Simulation summary

Formula & System & Functional & Remark & Binding energy to the surface (negative if bound) [eV] \\
\hline
AlCl3 on am-SiO2 with a surface OH concentration of 4.1×10¹⁴ cm⁻² & coverage 0.69 per nm², intact & rev-vdW-DF2//r2SCAN+rVV10 & the same calculation in r2SCAN+rVV10 missed its lab check; one small patch, and a learned potential made the glass; counts from the monomer, though the vapour can be largely dimers; the surface is metastable, as it has a lower form & -1.65 \\
NH$_3$ on hydroxylated α-Al$_2$O$_3$(1$\bar{1}$02) (4.1 terminal OH, 4.1 bridging OH per nm²) & molecular adsorption, coverage 0.82 nm⁻² & RPBE-D3//r2SCAN+rVV10 & not checked against measurements & -1.74 \\